Crystal; System; Method; Remark; Result
W(CO)6 adsorbed on amorphous InGaZnO4 with 6.9 OH per nm²; coverage 0.86 per nm², intact; r2SCAN+rVV10; "not checked against measurements; one small patch, and a learned potential made the glass; the surface is metastable, as it has a lower form"; adsorption energy (negative if bound) -0.73 eV
Si2H6 adsorbed on Si-terminated IrSi(011) (axes b < a < c); -; optB88-vdW//rev-vdW-DF2; "the same calculation in rev-vdW-DF2 missed its lab check; some starts fell apart, so it may be short-lived"; "adsorption energy (negative if bound) -0.47 eV; formation energy (against SiH4(g) and H2(g)) -0.34 eV"
MeOH adsorbed on bare Ge(100), with buckled dimers (p(2×2)); associative (non-dissociative) adsorption at 0.78 nm⁻²; RPA+rSE@PBEsol//r2SCAN+rVV10; this method missed its lab check; adsorption energy (negative if bound) -0.85 eV
(3-aminopropyl)triethoxysilane adsorbed on Ru(0001), with a full layer of H in fcc hollows; associative (non-dissociative) adsorption at 0.63 nm⁻²; vdW-DF2; "not checked against measurements; at best metastable, as a reacted form is lower in r2SCAN+rVV10"; adsorption energy (negative if bound) -0.95 eV
(2,4-dimethylpentadienyl)(ethylcyclopentadienyl)ruthenium adsorbed on β-Si3N4(0001) with 6.0 NH2 and 6.0 NH per nm²; associative (non-dissociative) adsorption at 0.67 nm⁻²; RPBE-D3//r2SCAN+rVV10; not checked against measurements; adsorption energy (negative if bound) -0.74 eV
CHCOH adsorbed on Rh(111); -; RPBE//rev-vdW-DF2; the same calculation in rev-vdW-DF2 missed its lab check; "adsorption energy (negative if bound) -2.62 eV; formation energy (against CH4(g), H2O(g) and H2(g)) 3.02 eV"
thiophene adsorbed on bare Co(0001); associative (non-dissociative) adsorption at 1.19 nm⁻²; vdW-DF2; "the same calculation in r2SCAN+rVV10 missed its lab check; at best metastable, as a reacted form is lower in r2SCAN+rVV10"; adsorption energy (negative if bound) -0.26 eV
AlMe2Cl adsorbed on bare zinc-blende ZnS(110); coverage 0.82 per nm², intact; ωB97M-V//r2SCAN+rVV10; "the same calculation in r2SCAN+rVV10 missed its lab check; counts from the monomer, though the vapour can be largely dimers"; adsorption energy (negative if bound) -1.61 eV
CF2 on O-capped TiN(111), one full O layer on the next layer's N sites; associative (non-dissociative) adsorption at 1.08 nm⁻²; rev-vdW-DF2; "not checked against measurements; an idealized termination"; adsorption energy (negative if bound) -0.68 eV
SiH3F on (131)-oriented C54 TiSi2 with a mixed Si/Ti terminating layer (crystal axes chosen so that a < b < c); -; rev-vdW-DF2; this method missed its lab check; "adsorption energy (negative if bound) -1.31 eV; formation energy (against HF(g), SiH4(g) and H2(g)) -2.41 eV"
Al(CH3)3 adsorbed on Al-terminated θ-CuAl2(001) precovered with 21.9 Cu per nm²; 1.46 nm² cell; optB88-vdW//rev-vdW-DF2; "the same calculation in rev-vdW-DF2 missed its lab check on clean surfaces; the surface itself rearranges; the layer rearranges into a lower form than its reference; an adsorbed state may be short-lived; the layer has a lower arrangement that the search missed; the layer is metastable"; "adsorption energy (negative if bound) -1.55 eV; change in adsorption energy from the clean surface (positive if weaker) -0.52 eV"
SiH4 on anatase TiO2(101) after fluorination to 5.2 terminal and 5.2 bridging F per nm²; associative (non-dissociative) adsorption at 0.86 nm⁻²; RPA@PBEsol//r2SCAN+rVV10; not checked against measurements; adsorption energy (negative if bound) -0.14 eV
HBr on the bare (10-10) surface of wurtzite ZnO; associative (non-dissociative) adsorption at 0.75 nm⁻²; RPBE-D3//r2SCAN+rVV10; "not checked against measurements; at best metastable, as a reacted form is lower in r2SCAN+rVV10"; adsorption energy (negative if bound) -0.51 eV
Mo(C6H6)(CO)3 adsorbed on the Mo(110) surface; -; r2SCAN+rVV10//rev-vdW-DF2; the same calculation in rev-vdW-DF2 missed its lab check; "adsorption energy (negative if bound) -5.86 eV; formation energy (against Mo(s), CH4(g), H2O(g) and H2(g)) 8.16 eV"
AlMe3 adsorbed on AlN(10-10), with one OH on each top Al and one H on each top N; coverage 1.08 per nm², intact; r2SCAN+rVV10; "not checked against measurements; counts from the monomer, though the vapour can be largely dimers; the surface is metastable, as it has a lower form"; adsorption energy (negative if bound) -1.45 eV
SiCl4/diamond(111) with 1 ML of H atop the surface C atoms; associative (non-dissociative) adsorption at 1.14 nm⁻²; RPBE-D3//r2SCAN+rVV10; not checked against measurements; adsorption energy (negative if bound) -0.32 eV